{"formula": "Ta3Te2", "sg": "I4/mmm", "xc": "r²SCAN+rVV10", "energy of formation [eV per atom]": -0.29}
{"formula": "ordered In0.5Ga0.5Se", "sg": "R3m", "case": "gap: HSE06, wavelength: 821, thickness: 500", "xc": "an independent-particle absorption spectrum (r²SCAN, shifted to HSE06's gap)", "theoretical height of the onset of absorption above the band gap [eV]": 0.19, "spread of the onset of absorption between polarisations [eV]": 0.87}
{"formula": "Li2CdSiTe4", "sg": "I-4", "xc": "DFT (r2SCAN)", "energy of formation [eV per atom]": -0.64}
{"formula": "TiCuBe2", "sg": "R-3m", "xc": "DFT (r2SCAN)", "net moment [μB per atom]": 0.23}
{"formula": "Y2MgCBr4", "sg": "P-3m1", "xc": "hybrid DFT (HSE06)", "theoretical least direct gap [eV]": 1.71}
{"formula": "RbBe2F5", "sg": "P31m", "xc": "TASK", "theoretical excess of the least direct gap over the band gap in TASK [eV]": 0.10}
{"formula": "rhombohedral CsGeBr3", "sg": "R3m", "case": "gap: G0W0, wavelength: 1550, thickness: 500", "xc": "r²SCAN+rVV10 with independent particles and G0W0's gap, at 1550 nm", "refractive index at 1550 nm, if that lies below the direct gap": 2.17, "birefringence at 1550 nm, if that lies below the direct gap": 0.021}
{"formula": "Sr2ZnTeO6", "sg": "C2/m", "xc": "DFT (r2SCAN)", "density-of-states mass of the electrons [mₑ]": 0.36, "electron mass in the lightest direction [mₑ]": 0.33, "electron mass in the heaviest direction [mₑ]": 0.39, "electrons' distance to the next band at their edge [eV]": 4.03, "density-of-states mass of the holes [mₑ]": 4.97, "hole mass in the lightest direction [mₑ]": 1.15}